Simulation summary

GaN (P63mc) at a doping level of 2.7×10²¹ cm⁻³ (6.25% substitution of Ga by Si) (neutral dopants arranged periodically, fixed undoped r2SCAN cell, without spin-orbit interaction) was studied in HSE06 on r2SCAN geometries (remark: this method missed its lab check), where its optical effective mass along c (undoped host with as many electrons in rigid bands) equals 0.567 m_e and its optical effective mass perpendicular to c (undoped host with as many electrons in rigid bands) equals 0.639 m_e.

Within r²SCAN, Zr-doped InGaZnO4 (R3m, 11.1% of Zn sites substituted, 1.4×10²¹ cm⁻³) (crystalline, separate Ga and Zn layers, periodic dopants (q = 0), undoped r2SCAN cell, w/o SOC) (remark: the same calculation in HSE06 missed its lab check) is found to have an optical effective mass along c (undoped host with as many electrons in rigid bands) of 1.01 m_e and an optical effective mass perpendicular to c (undoped host with as many electrons in rigid bands) of 0.540 m_e.

Within r2SCAN on r2SCAN+rVV10 geometries, 2H-phase WS2 (P63/mmc) with 6.25% substitution of Br for S (dopant density 2.3×10²¹ cm⁻³) (bulk layered material, ordered neutral dopants, lattice constants fixed at pristine r2SCAN+rVV10 values, SOC neglected) (remark: the same calculation in HSE06 missed its lab check) is found to have an optical effective mass along c (undoped host with as many electrons in rigid bands) of 0.756 m_e and an optical effective mass perpendicular to c (undoped host with as many electrons in rigid bands) of 0.600 m_e.

Within HSE06 on r2SCAN geometries, ZnO (P63mc) at a doping level of 1.2×10²¹ cm⁻³ (2.78% substitution of Zn by Ti) (neutral dopants arranged periodically, fixed undoped r2SCAN cell, without spin-orbit interaction) (remark: this method missed its lab check) is found to have an optical effective mass along c (undoped host with as many electrons in rigid bands) of 0.520 m_e and an optical effective mass perpendicular to c (undoped host with as many electrons in rigid bands) of 0.540 m_e.